Simulation summary

| Compound | Space group | Case | Theory | Remark | Result |
|---|---|---|---|---|---|
| α-cristobalite SiO2(101) with 2.4 OSiMe3 and 2.4 OH per nm² | - | surface C atom (bonded to 3 H, and to N of the adsorbate; 5.4 Å above the adsorbate-free surface's top heavy atom) beside reacted Sn(NMe2)4 (split into C4H12N2Sn (with no bond to the surface), C2H6N (on Si) and C3H9N (with CH3 from the slab, with no bond to the surface)), coverage 0.61 per nm² | r2SCAN+rVV10 | one of several forms of this termination; other products may be lower | shortest bond length C-H 1.09 Å; longest bond length C-H 1.10 Å; bond length C-N (to the adsorbate) 1.46 Å |
| amorphous InGaZnO₄ | - | O atom (bonded to 2 In and 2 Ga; to 1 In and 2 Ga without the defect; 3.23 Å from the defect) at an O vacancy (charge 0; the missing O was bonded to 1 In, 1 Ga and 2 Zn; nearest metals In at 1.7 Å, Ga at 1.7 Å, Zn at 2.4 Å, Zn at 2.8 Å and In at 3.6 Å) | r²SCAN | not checked against measurements; a learned potential made the glass; with the core hole its sign may differ | initial-state O 1s binding-energy shift (relative to its element's mean in the defect-free film) 0.28 eV; initial-state O 1s binding-energy shift (relative to the same atom without the defect) 0.03 eV |
| the reaction CH3F* → CH3* + F* on Mo(321) | - | - | rev-vdW-DF2 | not checked against measurements | reaction energy (each species adsorbed separately) -2.90 eV |
| monoclinic hafnium oxide | #14 | manganese dopant on a hafnium site, spin-polarized, total moment 4 μB at charge state -1 and 5 μB at charge state -2 | r²SCAN | the host also self-traps holes; from an extrapolated curve; such barriers missed their lab check, and real ones can be far lower | classical capture barrier from the configuration-coordinate curves (hole capture at charge -2) 0.62 eV |
| ring fragment cyclo[C(C(C)(CH₂))CCHC(CH₃)(O)CHCH] adsorbed on the Ru(10-11) facet | - | - | r2SCAN+rVV10//rev-vdW-DF2 | the same calculation in rev-vdW-DF2 missed its lab check | formation energy (against CH4(g), H2O(g) and H2(g)) 9.17 eV |
| silicon | - | sodium interstitial, q = +1, no scattering by free electrons or holes | r2SCAN + T-matrix and Boltzmann transport | this method missed its lab check on dopants that give free carriers | lattice thermal conductivity at 300 K (1e17 defects/cm³) 165 W/(m K); lattice thermal conductivity at 300 K (1e18 defects/cm³) 164 W/(m K); lattice thermal conductivity at 300 K (1e19 defects/cm³) 154 W/(m K); lattice thermal conductivity at 300 K (1e20 defects/cm³) 113 W/(m K); lattice thermal conductivity at 300 K (1e21 defects/cm³) 56.5 W/(m K) |